- NbRe2 (P-3m1): PBE electronic density of states near the Fermi level (within about 0.2 eV) 0.795 states/eV per atom
- AlB2-type B2V (P6/mmm): PBE electronic density of states near the Fermi level (within about 0.2 eV) 0.394 states/eV per atom, ⟨vF⟩ 5.025 10⁵ m/s, intraband plasma frequency ωp (isotropic average) 6.131 eV, unscreened plasma energy in the basal plane 5.836 eV, Drude plasma energy ħω_p along the c axis 6.683 eV, product of resistivity and electron mean free path, averaged over directions 7.121 10⁻¹⁶ Ω m²
- hcp Y, at a pressure of 4 GPa: LDA electronic density of states near the Fermi level (within about 0.2 eV) 1.761 states/eV per atom, ⟨vF⟩ 2.746 10⁵ m/s
- CaGeHSc (P-6m2): LDA electronic density of states near the Fermi level (within about 0.2 eV) 0.140 states/eV per atom, Hill-averaged shear modulus GH 28.48 GPa, isotropic Young's modulus in the Voigt–Reuss–Hill (VRH) scheme 74.32 GPa, Hill-averaged Poisson ratio 0.305, longitudinal sound velocity vl (polycrystalline) 5.275 km s⁻¹, S-wave velocity of the polycrystalline material 2.796 km s⁻¹
- YCo2Si2 (I4/mmm): PBEsol electronic density of states near the Fermi level (within about 0.2 eV) 0.570 states/eV per atom, Hill-averaged shear modulus GH 101.2 GPa, isotropic Young's modulus in the Voigt–Reuss–Hill (VRH) scheme 250.5 GPa, elastic constant C11 269.2 GPa, elastic constant C12 103.2 GPa, elastic constant C13 108.4 GPa
- fcc La (Fm-3m): PBEsol electronic density of states near the Fermi level (within about 0.2 eV) 1.792 states/eV per atom, ⟨vF⟩ 4.546 10⁵ m/s, intraband plasma frequency ωp (isotropic average) 5.975 eV, product of resistivity and electron mean free path, averaged over directions 7.068 10⁻¹⁶ Ω m²
- B2 RhAl (Pm-3m), -1.5% uniaxial strain along [111], other dimensions held: WC electronic density of states near the Fermi level (within about 0.2 eV) 0.260 states/eV per atom, ⟨vF⟩ 5.283 10⁵ m/s, total energy per atom referenced to zero strain 3.304 meV/atom, stress along the uniaxial loading direction (positive for tension) -5.749 GPa
- Au2InSn (P-6m2), using the Au2AgSn cell parameters: r2SCAN electronic density of states near the Fermi level (within about 0.2 eV) 0.279 states/eV per atom, ⟨vF⟩ 11.34 10⁵ m/s
- AgW3 (Cmmm): r2SCAN electronic density of states near the Fermi level (within about 0.2 eV) 0.600 states/eV per atom, ⟨vF⟩ 5.388 10⁵ m/s, intraband plasma frequency ωp (isotropic average) 6.034 eV, product of resistivity and electron mean free path, averaged over directions 8.765 10⁻¹⁶ Ω m²
- Zr2Mo2CN (I-4m2), on the lattice of Ti2Mo2CN: PBEsol electronic density of states near the Fermi level (within about 0.2 eV) 0.624 states/eV per atom, intraband plasma frequency ωp (isotropic average) 3.697 eV, unscreened plasma energy in the basal plane 3.955 eV, Drude plasma energy ħω_p along the c axis 3.118 eV, product of resistivity and electron mean free path, averaged over directions 12.49 10⁻¹⁶ Ω m², ab-plane ρ × λ 11.65 10⁻¹⁶ Ω m²
- SeTi (P-6m2): r2SCAN+rVV10 (remark: doubtful) electronic density of states near the Fermi level (within about 0.2 eV) 0.191 states/eV per atom
- ε-H2Hf (I4/mmm), +1.6% (001) biaxial strain: r2SCAN electronic density of states near the Fermi level (within about 0.2 eV) 0.147 states/eV per atom, intraband plasma frequency ωp (isotropic average) 4.106 eV, unscreened plasma energy in the basal plane 4.104 eV, Drude plasma energy ħω_p along the c axis 4.108 eV, product of resistivity and electron mean free path, averaged over directions 19.72 10⁻¹⁶ Ω m², ab-plane ρ × λ 19.96 10⁻¹⁶ Ω m²
- CrB-type CaSi, +0.8% (001) biaxial strain: PBEsol electronic density of states near the Fermi level (within about 0.2 eV) 0.469 states/eV per atom, ⟨vF⟩ 3.736 10⁵ m/s, intraband plasma frequency ωp (isotropic average) 3.018 eV, product of resistivity and electron mean free path, averaged over directions 24.46 10⁻¹⁶ Ω m², total energy per atom referenced to zero strain 1.076 meV/atom, average in-plane stress (σxx + σyy)/2 (tensile > 0) 0.928 GPa
- φ-AgIn2 (I4/mcm), at 1 GPa: PBE electronic density of states near the Fermi level (within about 0.2 eV) 0.409 states/eV per atom
- Ge2MoSi2W (P4/mmm): r2SCAN electronic density of states near the Fermi level (within about 0.2 eV) 0.099 states/eV per atom, Hill-averaged shear modulus GH 177.2 GPa, isotropic Young's modulus in the Voigt–Reuss–Hill (VRH) scheme 412.0 GPa, elastic constant C11 393.0 GPa, elastic constant C12 110.9 GPa, elastic constant C13 89.60 GPa
- BMo (P-6m2), using the MoC cell parameters: r2SCAN electronic density of states near the Fermi level (within about 0.2 eV) 0.778 states/eV per atom, ⟨vF⟩ 4.849 10⁵ m/s, intraband plasma frequency ωp (isotropic average) 7.512 eV, unscreened plasma energy in the basal plane 6.869 eV, Drude plasma energy ħω_p along the c axis 8.655 eV, product of resistivity and electron mean free path, averaged over directions 5.011 10⁻¹⁶ Ω m²